Calculated properties

## Ba2ZrTiO6 in P4/mmm, tetragonal
DFT-PBE results
wavenumber of the lowest-lying optical phonon at the Brillouin zone centre (negative if imaginary): -334.3 cm-1